DFT results

HSE06 run on alpha-quartz SiO2 (P3221), Be on Si's site, charge -1, spin 1/2, about C1 symmetry, nucleus: Si with 4 O at 1.61 to 1.62 Å, 4.25 Å from the atom with the most spin (remark: the isotropic part lacks core polarization) finished: eigenvalue of A(²⁹Si) closest to zero = -1.59 MHz, intermediate-magnitude principal value of the ²⁹Si hyperfine tensor = -1.61 MHz, ²⁹Si A-tensor eigenvalue of greatest magnitude = -2.70 MHz
transition-state theory on r²SCAN-D4//PBE0-D3(BJ) run on gas-phase reaction Ta(NMe2)5 + H2S → Ta(NMe2)4(SH) + HNMe2 (remark: not checked against measurements; the barrier from the reactants' complex may be much higher) finished: common logarithm of the pseudo-unimolecular rate constant in s⁻¹ at 200 °C with the co-reactant at 100 Pa = 1.0, common logarithm of the pseudo-unimolecular rate constant in s⁻¹ at 300 °C with the co-reactant at 100 Pa = 1.1, common logarithm of the pseudo-unimolecular rate constant in s⁻¹ at 400 °C with the co-reactant at 100 Pa = 1.2
r2SCAN run on amorphous In-Ga oxide (In:Ga = 3:1), In atom (with a share of the trapped electrons; neighbours O at 2.11, 2.11, 2.26 and 2.42 Å; nearest metal Ga at 2.74 Å; 1.66 Å from the defect) at an O vacancy holding one H (charge -1; as H on metal; the missing O was bonded to 3 In and 1 Ga; nearest metals Ga at 1.3 Å, In at 1.7 Å, In at 2.6 Å, In at 2.6 Å and In at 3.7 Å) (remark: a learned potential made the glass; metals trap two of the electrons, and in HSE06 such forms are almost never as stable as charge +1) finished: s-electron gain inside the atomic sphere vs. the same atom with no defect = 0.12
r²SCAN+rVV10 run on bare Ru(0001), inhibitor layer of 1,3-dimethylimidazol-2-ylidene (bound by IMe → C5H7N2* + ½ H2), 1.57 nm² cell (remark: this method missed its lab check on layers' densities and losses) finished: differential reaction energy per molecule between coverages of 0 and 0.6 nm⁻² = -2.67 eV, differential reaction energy per molecule between coverages of 0.6 and 1.3 nm⁻² = -2.53 eV, differential reaction energy per molecule between coverages of 1.3 and 1.9 nm⁻² = -2.31 eV, differential reaction energy per molecule between coverages of 1.9 and 2.5 nm⁻² = -2.26 eV, differential reaction energy per molecule between coverages of 2.5 and 3.2 nm⁻² = -2.04 eV, differential reaction energy per molecule between coverages of 3.2 and 3.8 nm⁻² = -0.92 eV
LC-ωPBE-D3(BJ)/SMD//B3LYP-D4 with no outer waters and a literature proton hydration energy run on the aqueous equilibrium [Ru(NH3)4(H2O)2]²⁺ ⇌ [Ru(NH3)4(OH)(H2O)]⁺ + H⁺ (remark: the same calculation in ωB97M-V/SMD missed its lab check; the method's mean absolute error on like measurements is 4.1 log units) finished: pK_a at 25 °C = 16.8
rev-vdW-DF2//r²SCAN+rVV10 run on Si0.5Ge0.5(100)-(2×1), with one Cl on each dimer atom, etch step (*Ge)(*GeCl)(*Si)SiCl + HCl(g) → (*Ge)(*Si)SiCl2 + *GeHCl (HCl breaking the Si-Ge dimer bond), 1.22 nm² cell (remark: r2SCAN+rVV10 missed its lab check on barriers; one random arrangement of the alloy) finished: forward activation barrier starting from the adsorbed reactant = 1.57 eV, transition-state energy relative to the separated reactants = 1.42 eV, reverse activation energy = 1.47 eV, max_(i<j) (Ej − Ei) along the reaction path = 1.57 eV
B2GP-PLYP-D3(BJ)//ωB97X-D3(BJ) run on gas-phase dissociative electron attachment e⁻ + InMe3(NMe3) → InMe2(NMe3) + CH3⁻ (remark: not checked against measurements) finished: 0 K thermochemical limit for the reaction = 2.85 eV
r²SCAN with HSE06 band edges run on Al₇GaN₈ (Cm, monoclinic), Ti_Ga defect, alloy with an ordered atomic arrangement (remark: less sure for a partly filled d or f shell; the host's gap may be too narrow; this method missed its lab check) finished: (+/0) CTL above the VBM = 3.85 eV, (+/0) CTL below the CBM = 1.38 eV, (0/−) CTL above the VBM = 4.98 eV, (0/−) CTL below the CBM = 0.25 eV
r²SCAN+rVV10 run on amorphous Si₃N₄ with surface densities of 4.3 NH₂ and 4.3 NH per nm², reaction [C5H7O2]* + HfI4 → I* + [C5H7O2]HfI3 at a full inhibitor layer of acetylacetone (enol) (bound by Hacac + NH2* → C5H7O2* + NH3; 3.4 per nm²), in-plane cell area 1.16 nm² (remark: not checked against measurements; its edge-sharing tetrahedra may be unusually reactive; one patch of a glass that a learned potential made; the slab has a lower form) finished: energy of the adsorbed products relative to the separated reactants = -0.69 eV, reaction energy from the separated reactants to the separated products = -0.48 eV
r²SCAN+rVV10//rev-vdW-DF2 run on SiCl₃CH₃ adsorbate on the Si termination of TiSi(210) (axis convention b < c < a) (remark: the same calculation in rev-vdW-DF2 missed its lab check on binding energies) finished: harmonic-oscillator adsorption free energy at 10 Pa, 200 °C = 0.58 eV, harmonic-oscillator adsorption free energy at 10 Pa, 300 °C = 0.83 eV, harmonic-oscillator adsorption free energy at 10 Pa, 400 °C = 1.06 eV
HSE06 run on monoclinic ZrO₂, diffusion of zirconium-site titanium via zirconium vacancies, path: the lowest for long-range travel along one line, charge -4 (remark: not checked against measurements) finished: E_mig = 2.35 eV
scalar-relativistic MP2 run on isolated As⁰–W⁰ atom pair, lowest electronic state found, relative to the separated-atom limit (remark: not checked against measurements; lacks spin-orbit coupling, which matters here) finished: interaction energy at a separation of 1 Å = 184.9 eV, interaction energy at a separation of 1.1 Å = 116.9 eV, interaction energy at a separation of 1.3 Å = 47.31 eV, interaction energy at a separation of 1.4 Å = 29.33 eV, interaction energy at a separation of 1.5 Å = 17.00 eV, interaction energy at a separation of 1.6 Å = 8.795 eV